DFT results

DFT-r2SCAN run on In3Au2Sb3P2 (C2/m) finished: formation enthalpy = 0.01 eV/atom
MACE-MPA-0 (machine-learned potential) run on BaPdZn2 (R3m) finished: G_VRH = 16.08 GPa, aggregate Young's modulus Y (VRH) = 42.52 GPa, elastic stiffness c11 = 84.75 GPa, elastic stiffness c12 = 45.52 GPa, elastic stiffness c13 = 13.81 GPa, elastic stiffness c33 = 59.32 GPa
DFT-HSE06 run on YTiIr2Al (I-4m2), (100) surface, 8.0 Å slab finished: average DOS within approximately ±0.2 eV of the Fermi level = 0.614 states/eV per atom
HSEsol run on Co4MnAlGa2 (P4/mmm) finished: average DOS within approximately ±0.4 eV of the Fermi level = 0.434 states/eV per atom, electron spin polarization in an energy window around EF = -42.99 %, maximum local spin moment = 3.639 μB
rev-vdW-DF2 run on Ag2Cu5Al5 (P3m1), Ni substituting for Ag (next to 9 Ag and 3 Cu), 1 in 8 (remark: doubtful: it includes the strain energy of another functional's geometry) finished: substitution energy E_sub = 0.36 eV
rMS-RPBEl run on Mg3WRh4 (I4/mmm), neutral Rh on the W site (Rh_W), 32-atom host supercell, chemical potentials taken from the elemental phases (remark: doubtful: it includes the strain energy of another functional's geometry) finished: formation energy E_f = 0.87 eV
DFT (LDA) run on TiS2I2 (C2/m), sheet, 2 layers finished: calculated band gap Eg = 0.69 eV
HISS run on Mg4Au3In (R-3m), (10-10) surface, 4.1 Å slab (remark: doubtful: it includes the strain energy of another functional's geometry) finished: surface energy per unit area = 0.90 J m⁻²
DFT-r2SCAN run on Ni2AuZn (Pmmn), (100) surface, 6.4 Å slab finished: average DOS within approximately ±0.2 eV of the Fermi level = 1.145 states/eV per atom
BEEF-vdW run on Nb3B4 (Immm), (010) surface, 8.2 Å film finished: work function = 4.58 eV; vs observed: Nb3B4 (Immm): work function = 3.89 eV (298 K)
MACE-MPA-0 (machine-learned potential) run on CaPb3Ag4Bi4 (Cm) finished: G_VRH = 7.84 GPa, aggregate Young's modulus Y (VRH) = 22.02 GPa, highest Gamma-point phonon wavenumber of the calculated cell = 126.2 cm-1, mixing energy relative to CaAgBi and PbAgBi in the P63mc structure = 12.38 meV per atom, isotropic Poisson ratio (VRH) = 0.403, polycrystalline P-wave velocity = 2.279 km s⁻¹
r2SCAN+D3(BJ)-ATM run on Zn3N2 (Ia-3), S substituting for N (site 2 of 2), 1 in 16 (remark: doubtful) finished: substitution energy E_sub = -0.20 eV
DFT-r2SCAN run on Fe5Rh, (100) surface slab, around 13 angstroms thick, outermost iron swapped out for osmium finished: work function = 5.22 eV
DFT-PBEsol run on Ba3NiO4 (R-3c), substitutional N impurity at the O site (N_O) (next to 6 Ba), 1/16 substitution finished: total spin moment ms of the cell = 9 μB, maximum local spin moment = 1.249 μB
DFT-PBEsol run on Cs2PbPdCl6 (Fm-3m), Cu substituting for Pd, 1 in 4 (remark: doubtful: the cells may be in different spin or electronic states, so their differences needn't come from the stated change) finished: total spin moment ms of the cell = 0.256 μB
HISS run on delta-Al3Ni2, substitutional Sn impurity at the Al site (Sn_Al) (11-fold site), 1/18 substitution finished: average DOS within approximately ±0.4 eV of the Fermi level = 0.197 states/eV per atom